| compound | case | theory | remark | result |
|---|---|---|---|---|
| water attack on the SiN_x model cluster SiF3-NHSiH3 in the aqueous phase with rupture of the Si–N bond | 6 further explicit waters, in pure water, associative path | ωB97M-V/C-PCM//B3LYP-D4 | this method missed its lab check; the change with temperature is unreliable; rough, as its top isn't a saddle; ωB97M-V's Si-N barriers are far below those from measured etch rates | log10 of the pseudo-first-order Eyring rate constant per bond in s⁻¹ at 80 °C in pure water 7.0; log10 of the pseudo-first-order Eyring rate constant per bond in s⁻¹ at 160 °C in pure water 6.8 |
| Hf-O bond-breaking reaction in wet etching of Hf silicate by aqueous H3PO4 (cluster model Hf(OSiH3)2(OH)-OSiH3) | 3 further explicit waters, etchant at 1 mol/L, a path on which the metal first binds the new group | LC-ωPBE-D3(BJ)/SMD//B3LYP-D4 | this method missed its lab check; the change with temperature is unreliable; the metal has fewer neighbors than in many solids, so may react far more easily than its film; the metal may hold too few waters; ωB97M-V's barriers on metals are below measured ones; forms with a further bridge, which can be much lower, were left out | lg(k/s⁻¹) per bond from Eyring theory at 80 °C and c(etchant) = 1 mol/L 4.0; lg(k/s⁻¹) per bond from Eyring theory at 160 °C and c(etchant) = 1 mol/L 5.6 |
| aqueous cleavage of the Si-Sb bond of SiH2(OH)-SbH2 (a cluster model of antimony-doped silicon) by OH⁻ with N(CH3)4⁺ | 3 further explicit waters, etchant at 1 mol/L, its parts already together, direct path with no adduct | r2SCAN-D4/SMD//B3LYP-D4 | this method missed its lab check; the change with temperature is unreliable | decadic logarithm of the Eyring–Polanyi rate per bond in s⁻¹ at 80 °C with the pre-formed etchant complex at 1 mol dm⁻³ 4.8 |
| HF/HCl-mediated aqueous cleavage of the B-O bond, borosilicate glass cluster model B(OH)F-OSi(OH)3 | 3 further explicit waters, etchant at 1 mol/L, its parts already together, associative path | ωB97M-V/C-PCM//B3LYP-D4 | this method missed its lab check; the change with temperature is unreliable; rough, as its top isn't a saddle | decadic logarithm of the Eyring–Polanyi rate per bond in s⁻¹ at 80 °C with the pre-formed etchant complex at 1 mol dm⁻³ 6.6 |
| aqueous cleavage of the Ge-Ge bond of GeH-Ge at a corner of a ten-atom cage cut from germanium and capped with H, as on a (111) face (a cluster model of germanium) by water | 3 further explicit waters, in pure water, direct path with no adduct | r2SCAN-D4/SMD//B3LYP-D4 | this method missed its lab check; the change with temperature is unreliable; rough, as its top isn't a saddle; ωB97M-V's barriers for Ge and SiGe are far above those from measured etch rates | log10 of the pseudo-first-order Eyring rate constant per bond in s⁻¹ at 80 °C in pure water -12.7; log10 of the pseudo-first-order Eyring rate constant per bond in s⁻¹ at 160 °C in pure water -9.5 |
| cleavage of the Mo–O bond by the oxygen atom of NH2OH in a MoO2(OH)-OMoO2OH cluster representing MoO3 in water | 3 further explicit waters, etchant at 1 mol/L, a path on which the metal first binds the new group | PBE0-D3(BJ)/SMD//B3LYP-D4 | this method missed its lab check; the change with temperature is unreliable; the metal has fewer neighbors than in many solids, so may react far more easily than its film; the metal may hold too few waters; ωB97M-V's barriers on metals are below measured ones; forms with a further bridge, which can be much lower, were left out | lg(k/s⁻¹) per bond from Eyring theory at 80 °C and c(etchant) = 1 mol/L 7.8 |
| the aqueous oxidation of the Si-Si bond of SiF2-Si on an edge of a ten-atom cage cut from silicon and capped with H, as on a (100) face (a cluster model of silicon) by peracetic acid with HF | 3 further explicit waters, etchant at 1 mol/L, its parts already together, multistep oxidation | ωB97M-V/C-PCM//B3LYP-D4 | this method missed its lab check; the change with temperature is unreliable | decadic logarithm of the Eyring–Polanyi rate per bond in s⁻¹ at 80 °C with the pre-formed etchant complex at 1 mol dm⁻³ 0.7 |
| aqueous PO(OH)2-OSi(OH)3 + HF reaction (P–O cleavage, cluster model of phosphosilicate glass) | 3 further explicit waters, etchant at 1 mol/L, associative path | LC-ωPBE-D3(BJ)/SMD//B3LYP-D4 | this method missed its lab check; the change with temperature is unreliable | lg(k/s⁻¹) per bond from Eyring theory at 80 °C and c(etchant) = 1 mol/L -5.6 |
| aqueous Ge–O bond hydrolysis in the SiGe oxide cluster model Ge(OH)3-OSiH3 | no further explicit waters, etchant at 1 mol/L, direct path with no adduct | LC-ωPBE-D3(BJ)/SMD//B3LYP-D4 | this method missed its lab check; the change with temperature is unreliable | log10 of the pseudo-first-order Eyring rate constant per bond in s⁻¹ at 80 °C in pure water -4.3; log10 of the pseudo-first-order Eyring rate constant per bond in s⁻¹ at 160 °C in pure water -2.1 |
| aqueous cleavage of the Si-H bond of SiH(CH3)2-H (a cluster model of hydrogen-rich SiC or SiCO) by water | 3 further explicit waters, in pure water, direct path with no adduct | DLPNO-CCSD(T)/CBS//B3LYP-D4 plus ωB97M-V/SMD solvation | this method missed its lab check; the change with temperature is unreliable | log10 of the pseudo-first-order Eyring rate constant per bond in s⁻¹ at 80 °C in pure water -12.8; log10 of the pseudo-first-order Eyring rate constant per bond in s⁻¹ at 160 °C in pure water -9.6 |
| reaction of aqueous HF2⁻ and NH4⁺ with Si(SiH3)2(OH)-H that breaks its Si-H bond (a cluster representing silicon) | 3 further explicit waters, etchant at 1 mol/L, its parts already together, associative path | LC-ωPBE-D3(BJ)/SMD//B3LYP-D4 | this method missed its lab check; the change with temperature is unreliable | decadic logarithm of the Eyring–Polanyi rate per bond in s⁻¹ at 80 °C with the pre-formed etchant complex at 1 mol dm⁻³ 0.2 |
| Si(SiH3)(OH)2-SiH3 + HO2⁻ reaction in water (Si–Si bond oxidation, silicon cluster model) | 6 further explicit waters, etchant at 1 mol/L, multistep oxidation | PBE0-D3(BJ)/SMD//B3LYP-D4 | this method missed its lab check; the change with temperature is unreliable | lg(k/s⁻¹) per bond from Eyring theory at 80 °C and c(etchant) = 1 mol/L 6.3 |
| splitting of the silicon model compound SiF3-SiH2F at the Si-Si bond by the HF2⁻ anion in water | 3 further explicit waters, etchant at 1 mol/L, associative path | r2SCAN-D4/SMD//B3LYP-D4 | this method missed its lab check; the change with temperature is unreliable | lg(k/s⁻¹) per bond from Eyring theory at 80 °C and c(etchant) = 1 mol/L 4.8 |
| the aqueous cleavage of the Hf-N bond of HfF3-NHHf(OH)3 (a cluster model of the oxidised surface of a nitride of Hf) by OH⁻ | 3 further explicit waters, etchant at 1 mol/L, hydrolysis | PBE0-D3(BJ)/SMD//B3LYP-D4 | this method missed its lab check; the change with temperature is unreliable; the metal has fewer neighbors than in many solids, so may react far more easily than its film; the metal may hold too few waters; ωB97M-V's barriers on metals are below measured ones; forms with a further bridge, which can be much lower, were left out | lg(k/s⁻¹) per bond from Eyring theory at 80 °C and c(etchant) = 1 mol/L 0.9 |
| aqueous cleavage of the Si-O bond of SiF2-O in the ring SiF2O(SiH2O) (a cluster model of strained SiO2) by F⁻ | 3 further explicit waters, etchant at 1 mol/L, associative path | PBE0-D3(BJ)/SMD//B3LYP-D4 | this method missed its lab check; the change with temperature is unreliable; rough, as its top isn't a saddle | lg(k/s⁻¹) per bond from Eyring theory at 80 °C and c(etchant) = 1 mol/L 6.1 |
| peracetic acid oxidation of the Si-H bond of SiH2(OH)-H in water | 3 further explicit waters, etchant at 1 mol/L, multistep oxidation | ωB97M-V/C-PCM//B3LYP-D4 | this method missed its lab check; the change with temperature is unreliable | lg(k/s⁻¹) per bond from Eyring theory at 80 °C and c(etchant) = 1 mol/L -3.9 |